With r2SCAN, we obtain for BSiGeP (space group Cc) a hole mass (harmonic mean over directions) of 0.256 m_e, a highest zone-centre vibration of the computed cell of 757.1 cm⁻¹ and an energy of mixing from BSi2P and BGe2P in the I-42d structure of 0.741 meV/atom.